compound  symmetry  case  theory  result
LuAsO4  I41/a  -  r²SCAN  density 7.76 g/cm³; energy above competing phases 8 meV/atom; cohesive energy 5.67 eV/atom
BiIrF6  R-3  -  r²SCAN  formation energy -1.98 eV per atom
PdSiBr8  P-1, #2  -  r2SCAN+rVV10  magnetic moment 0.00 μB per atom
Ca6GaSiN2  Fm-3m, #225  -  r²SCAN  density 2.72 g/cm³; cohesive energy 3.71 eV/atom
Cs2AgFeBr6  Fm-3m, #225  -  r2SCAN+U  volume 31.7 Å³ per atom
CsAgCl2  Cmcm  -  r2SCAN+rVV10  magnetic moment 0.00 μB per atom
K6(CO3)2(O2)  C2  no spin  r²SCAN  formation energy -1.67 eV per atom
Fe2GaMoO6  R3, #146  -  r2SCAN+U  energy above competing phases 40 meV/atom